Task: estimate the DFT (r2SCAN) result for SrNi3Sn2 (P63/mmc).
Answer: Fermi-level DOS including spin-orbit effects 0.48 per eV per atom

Task: estimate the r2SCAN+U+rVV10 result for KZnMnBr5 (C2/c).
Answer: 3p-projected electron count per K site in the occupied bands 6.0, mean energy of the filled potassium 3p states measured from the valence band edge -12.19 eV, 3d-projected electron count per Zn site in the occupied bands 10, mean energy of the filled zinc 3d states measured from the valence band edge -5.77 eV, 3d-projected electron count per Mn site in the occupied bands 5.2 and mean energy of the filled manganese 3d states measured from the valence band edge -3.08 eV

Task: estimate the DFT (r2SCAN) result for NiCuGa6 (Cmmm).
Answer: volume 16.1 Å³ per atom

Task: estimate the DFT (r2SCAN) result for La3InGe (Fmmm).
Answer: net spin moment 0.11 μB/atom

Task: estimate the DFT (r2SCAN) result for Mg3Ni2Pd (P4/mmm).
Answer: average interband dielectric loss factor ε″ over the 800–2500 nm band 26

Q: What does DFT (r2SCAN) give for TiNb4Rh5 (P4/mmm)?
A: The volume is 15.4 Å³ per atom.

Q: What does DFT (r2SCAN) give for CaPd3Bi2 (C2/m)?
A: The Bader volume averaged over Ca sites is 14.8 Å3, the Bader volume averaged over Pd sites is 21.2 Å3 and the Bader volume averaged over Bi sites is 26.6 Å3.

Task: estimate the DFT (r2SCAN) result for CaLaAgAu (F-43m).
Answer: 5d-projected electron count per Au site in the occupied bands 9.7 and band center ε_5d − EF of occupied Au states -4.73 eV

Q: What does DFT (r2SCAN) give for Sc5As4P (I4/m)?
A: The average interband dielectric loss factor ε″ over the 800–2500 nm band is 7.9.

Task: estimate the r2SCAN shifted to the HSE06 gap result for Ba3GeO4 (Pmn21).
Answer: zero-frequency electronic refractive index 2.01, electronic contribution to the dielectric constant 4.03, RI at 589 nm 2.08, birefringence Δn at long wavelengths 0.128, birefringence (λ = 589 nm) 0.192 and νd 17

Q: What does DFT (r2SCAN) give for VZn (P4/mmm)?
A: The unscreened Drude plasma frequency ħω_p is 3.65 eV, the minimum unscreened ħω_p over polarizations is 3.43 eV, the lowest bulk plasmon energy is 15.72 eV, the solar absorptance of an opaque sample is 49 %, the daylight transmittance of a 10 nm film is 16 % and the hyperbolic window width is 0.00 eV.

Q: What does r2SCAN + spin-orbit coupling give for Sr2ScVO6 (Fm-3m)?
A: The split-off energy Δso is 0.018 eV, the magnitude of the valence-band spin splitting is 0.00 meV, the coefficient α of the SOC-induced valence-band spin splitting is 0.00 eV Å, the conduction-band spin splitting is 0.00 meV and the conduction-band spin-splitting coefficient α is 0.00 eV Å.